DFT results

We ran DFT-PBEsol on rhombohedral BFO [R3c, rhombohedral] (+3.6% biaxial strain parallel to (0001), zero out-of-plane strain) (remark: doubtful) and found that its electron effective mass is 7.01 electron masses.

When Cd3ZnSe4 [P3m1, trigonal] (-2.25% biaxial strain parallel to (0001), zero out-of-plane strain) is calculated with Stillinger-Weber (force field), the energy relative to the unstrained cell is 12.45 meV/atom and the mean in-plane stress, positive in tension is -3.495 GPa.

We ran HSE06@PBE on BBiO4 [I-4, tetragonal] and found that its theoretical smallest direct gap is 2.679 eV.

When Ba4Co2In2O9 [Fmmm] is calculated with PBE+U, the largest spin moment on one atom is 2.510 μB.

When NiAs-type PtSn (-3% [11-20] uniaxial strain) is calculated with DFT-r2SCAN, the lowest optical phonon at the zone centre (negative if imaginary) is 73.74 cm⁻¹.

When a two-dimensional structure of ZrSn3S8 (-0.75% in-plane uniaxial strain perpendicular to the shortest lattice vector) is calculated with DFT (LDA) (remark: doubtful: the differences between the cells may be largely numerical noise or rounding), the hole mass (harmonic mean over directions) is 0.359 m_e.

We ran PET-OMat-S (machine-learned potential) on BiScAl2O6 [R3] (remark: without LO-TO splitting) and found that its highest zone-center phonon is 696 cm⁻¹.

When SnPbCd2Zn4Te8 [Pm, monoclinic] (ε_biax = +1.2% in the (010) plane) is calculated with DFT-r2SCAN, the lattice constant a is 8.964 Å, the lattice constant b is 4.405 Å, the lattice constant c is 13.60 Å, the density is 5.729 g/cm³, the mean distance to the nearest neighbour is 2.730 Å and the shortest distance from Te to its first shell of neighbours is 2.633 Å.